Simulation summary

molybdenum dinitride (No. 227) by r2SCAN -> cell length a 8.474 angstrom, theoretical density 2.706 g/cm³, average nearest-neighbor distance ⟨d$_{NN}$⟩ 1.835 angstrom
HfSeTe (No. 156), biaxial ε$_∥$ = +1%, (0001) plane by r2SCAN+D3(BJ) -> cell length a 3.901 angstrom, c 6.480 angstrom, theoretical density 7.487 g/cm³, average nearest-neighbor distance ⟨d$_{NN}$⟩ 2.747 angstrom, d$_{min}$(Hf–first shell) 2.676 angstrom, distance from hafnium to the furthest atom in its first coordination sphere 2.890 angstrom
ordered Ge$_{0.25}$Si$_{0.75}$C (No. 115), +1.5% [001] uniaxial strain by r2SCAN -> cell length a 3.107 angstrom, c 8.944 angstrom, theoretical density 3.940 g/cm³, average nearest-neighbor distance ⟨d$_{NN}$⟩ 1.904 angstrom, d$_{min}$(Ge–first shell) 1.963 angstrom, distance from germanium to the furthest atom in its first coordination sphere 1.963 angstrom
Mg8SeSTe6 (Pm), [010] axis strained uniaxially by -1% by HSE06 -> cell length a 7.251 angstrom, b lattice parameter 8.837 angstrom, c 7.756 angstrom, theoretical density 3.579 g/cm³, average nearest-neighbor distance ⟨d$_{NN}$⟩ 2.624 angstrom, d$_{min}$(Se–first shell) 2.581 angstrom